According to PBEsol, the (0001) hexagonal gadolinium oxide surface in P-3m1, No. 164 (11.7 Å thin film) has a surface energy σ of 0.9 J/m².
According to PBEsol, the (11-20) RuPdSi<sub>4</sub> surface in R-3m, No. 166 (8.0 Å thin film) has a surface energy σ of 1.4 J/m².
At the SCAN level, the (100) Mg<sub>4</sub>ZnO<sub>5</sub> surface in C2/m, No. 12 (8.6 Å thin film) (remark: doubtful: it includes the strain energy of another functional's geometry) shows a surface energy σ of 3.3 J/m².
According to r²SCAN, the (10-10) Ga<sub>5</sub>AlN<sub>6</sub> surface in P31m, No. 157 (9.6 Å thin film) (remark: doubtful: it includes the strain energy of another functional's geometry) has a surface energy σ of 1.9 J/m².
At the r²SCAN level, the (010) Nb<sub>3</sub>CN<sub>2</sub> surface in Amm2, No. 38 (18.3 Å thin film) shows a surface energy σ of 3.2 J/m².
At the PBE level, the (100) PtPdSi<sub>2</sub> surface in Pmn2<sub>1</sub>, No. 31 (7.1 Å thin film) (remark: doubtful: it includes the strain energy of another functional's geometry) shows a surface energy σ of 1.4 J/m².
According to PET-OMat-S (machine-learned potential), the (110) surface of MnTe in Fm-3m (5.9 Å film) (remark: not the ground state) has a surface energy σ of 0.6 J/m².
According to PBE, the (10-10) wurtzite gallium nitride surface (5.5 Å thin film) has a surface energy σ of 1.5 J/m².
At the PBE level, the (001) B31 manganese phosphide surface (8.8 Å thin film) shows a surface energy σ of 1.9 J/m².
When MgO (Fm-3m) is measured, the mean surface energy is 1 J/m² (298 K). At the rigid-ion Morse (force field) level, the (10-10) h-magnesium oxide surface (12.2 Å thin film) shows a surface energy σ of 1.1 J/m².
According to SevenNet-l3i5+D3(BJ) (machine-learned potential), the (010) Al<sub>2</sub>GeSiO<sub>7</sub> surface in Cm, No. 8 (11.8 Å thin film) has a surface energy σ of 1.8 J/m².
According to rigid-ion Morse (force field), the (11-20) SrCa<sub>3</sub>O<sub>4</sub> surface in R-3m, No. 166 (3.4 Å thin film) has a surface energy σ of 1.3 J/m².
At the LDA level, the (110) niobium arsenide surface in I4<sub>1</sub>md, No. 109 (7.3 Å thin film) (remark: doubtful: it includes the strain energy of another functional's geometry) shows a surface energy σ of 2.3 J/m².
According to rigid-ion Morse (force field), the (11-20) MgZnO<sub>2</sub> surface in R3m, No. 160 (4.9 Å thin film) has a surface energy σ of 1.3 J/m².
According to PET-OMat-S+D3(BJ) (machine-learned potential), the (11-20) surface of TiSiC2 in P63mc (6.5 Å film) has a surface energy σ of 2.3 J/m².
At the PBEsol level, the (11-20) GaBN<sub>2</sub> surface in P3m1, No. 156 (4.3 Å thin film) shows a surface energy σ of 1.2 J/m².